First-principles data

We ran hybrid DFT (HSE06) on Li6FeCl8 [I4/mmm] and found that its max abs(m) in Fe atomic spheres is 3.62 Bohr magnetons. We ran hybrid DFT (HSE06) on RaIr2O6 [P-31m] and found that its max abs(m) in Ir atomic spheres is 0.71 Bohr magnetons.